Computed values

r²SCAN run on Pb3MgSnS5 (R3m), on the lattice of Pb3CdSnS5 finished: calculated direct band gap = 0.643 eV
HSE03 run on BaTeBr (Immm) finished: calculated direct band gap = 1.434 eV
HSE06 run on Ba4BiTe2Br (I4/mmm) finished: calculated direct band gap = 1.119 eV
HSE06 run on HfSH2 (R3m) finished: calculated direct band gap = 1.154 eV